Calculated properties

1. C (carbon) (Fd-3m), B interstitial, charge-neutral, 1 unpaired spin: HSE06 hybrid DFT (remark: from a small supercell, whose images affect the defect strongly) 4th shortest B–C interatomic distance 1.64 Å, spring constant along the line from boron to the 4th closest carbon atom 9.1 eV/Å²